{"formula": "NiH2F4", "sg": "Fdd2", "xc": "HSE06", "maximum magnetic moment on an individual atom [Bohr magnetons]": 1.77, "spontaneous magnetization [T]": 0.00, "energy change from FM to the most stable non-FM ordering [meV per magnetic atom]": -14}